According to HSE06 hybrid DFT, orthorhombic AsGaMg2N4 [Pmn21] (temperature: 300) has a lattice thermal conductivity in its best direction at 300 K by the Boltzmann equation in HSE06 of 68.60 W/(m K), a mean lattice thermal conductivity with one isotope of each element at 300 K by the Boltzmann equation in HSE06 of 63.12 W/(m K), a share of the heat-carrying phonons' scattering that is by four-phonon collisions at 300 K by the Boltzmann equation in HSE06 of 2.1 %, a free path beyond which half of the heat is carried at 300 K by the Boltzmann equation in HSE06 of 296.0 nm, a lattice thermal conductivity along a at 300 K by the Boltzmann equation in HSE06 of 68.60 W/(m K) and a lattice thermal conductivity along b at 300 K by the Boltzmann equation in HSE06 of 46.87 W/(m K).

According to HSE06 hybrid DFT, monoclinic CdTe3Zn2 [Cc] has a lattice thermal conductivity in its best direction at 300 K by the Boltzmann equation in HSE06 of 6.81 W/(m K).

According to HSE06 hybrid DFT, monoclinic BaO6W2 [C2/m] (temperature: 300) has a lattice thermal conductivity in its best direction at 300 K by the Boltzmann equation in HSE06 of 6.82 W/(m K), a mean lattice thermal conductivity with one isotope of each element at 300 K by the Boltzmann equation in HSE06 of 5.34 W/(m K), a share of the heat-carrying phonons' scattering that is by four-phonon collisions at 300 K by the Boltzmann equation in HSE06 of 6.9 %, a free path beyond which half of the heat is carried at 300 K by the Boltzmann equation in HSE06 of 18.4 nm, a lattice thermal conductivity along a at 300 K by the Boltzmann equation in HSE06 of 6.81 W/(m K) and a lattice thermal conductivity along b at 300 K by the Boltzmann equation in HSE06 of 6.24 W/(m K).

According to HSE06 hybrid DFT, tetragonal AsCuIn2S2 [I-4m2] has a lattice thermal conductivity in its best direction at 300 K by the Boltzmann equation in HSE06 of 6.95 W/(m K).